GGA-PBEsol predicts that Zn substituting for Co in Co2NiAgAl4 (space group C2/m) (1 in 8) has an electronic density of states near the Fermi level (within about 0.4 eV) of 0.469 states/eV per atom, a spin polarization around the Fermi energy of -0.78 %, a total spin moment per cell of 0.603 μB and a maximum site-projected spin moment of 0.165 μB. GGA-PBEsol gives intermetallic YPd$_{3}$Ga$_{4}$ (space group P4/mmm) a formation energy of -0.6 eV per atom. r2SCAN-L predicts that Ag1 Al8 Co6 Ir1 (space group Pm3̄m) (remark: doubtful: it includes the strain energy of another functional's geometry) has an E$_{mix}$ (ref. Co$_{3}$AgAl$_{4}$ and Co$_{3}$IrAl$_{4}$, both Im$\bar{3}$m) of -9.040 meV/atom. r²SCAN gives the (010) surface plane of intermetallic MnPt$_{6}$Zn$_{5}$ (space group Cmmm) (18.1 Å thick) (remark: not the ground state) a vacuum work function of 4.7 eV. GGA-PBEsol predicts that the (11$\bar{2}$0) surface plane of CsPo (space group P6$_{3}$/mmc) (9.3 Å thick) has a surface energy per unit area of 0.2 J m⁻². LDA gives $\mathrm{Bi_{Sb}}$ (site 2 of 2) in barium silver antimonide BaAgSb (space group P$\bar{6}$m2) (1 in every 12 substituted) (remark: doubtful: it includes the strain energy of another functional's geometry) a substitution energy of 0.4 eV. GGA-PBEsol gives a (010) film of Ag2AlF5 (about 14 Å thick (on the ordered crystal's own axes)) an ionization potential of 6.8 eV. r²SCAN gives the (100) surface plane of niobium nitride Nb$_{4}$N$_{5}$ (space group I4/m) (6.8 Å thick) a vacuum work function of 2.9 eV.